Simulation summary

At the LDA level, GaZnCu2Te4 (C2, no. 5) (remark: doubtful: it includes the strain energy of another functional's geometry) shows a relative energy E_rel (reference: I-42m ordering) of -1.708 meV per atom.